First-principles data

Crystal  System  Functional  Remark  Change in ideal tensile strength relative to the perfect crystal pulled the same way in its primitive cell [%]
Σ13 (431)[-111] symmetric tilt grain boundary in bcc Mo  pulled along its normal at 0 K with the lateral lattice held, 40-site bicrystal 2.7 Å across at its narrowest with boundaries 13 Å apart  DFT (PBEsol)  not checked against measurements  -32.0